Calculated properties

indium phosphide InP (F4̄3m), cleavage along the (111) plane, split across an interplanar gap of 2.56 Å, exposing indium on one face and phosphorus on the opposite face by r2SCAN (remark: not checked against measurements) => ideal cleavage strength (rigid separation) 15.7 GPa, separation δ at maximum traction 0.6 Å